Calculated properties

CsBaBiTeO6 (space group P4/nmm) / r²SCAN / modulus of elasticity in shear: 45 GPa / modulus of elasticity: 110 GPa